DFT results

Calculations on tetragonal P42/nmc ZrO₂ with Tm substituting 18.8% of the cation sites and charge-compensating vacancies on 4.69% of the O sites (stress-free, one quasi-random Zr26Tm6O61 cell) with r²SCAN+rVV10 (remark: nearer to cubic than to tetragonal) yield a mean Born effective charge on Tm atoms of 3.95 e, a mean Born effective charge on Zr atoms of 5.35 e and a mean Born effective charge on O atoms of -2.67 e.